Calculated properties

HSE gives Ba3SrAg4Se6 (space group Cm) a mixing enthalpy with respect to C2/m Ba2Ag2Se3 and C2/m Sr2Ag2Se3 of -7.597 meV/atom.